Computed values

formula  symmetry  system  theory  result
wurtzite CdSe  P63mc  Co on Cd's site  DD-RSH-CAM  minimum Co–Se interatomic distance in charge state 0 2.51 angstrom; displacement of Co from the lattice site in charge state 0 0.02 angstrom
2H-tungsten(IV) selenide  -  interstitial Co (Co_i)  r²SCAN+rVV10  minimum Co–Se interatomic distance in charge state +1 2.26 angstrom; minimum Co–Se interatomic distance in charge state 0 2.22 angstrom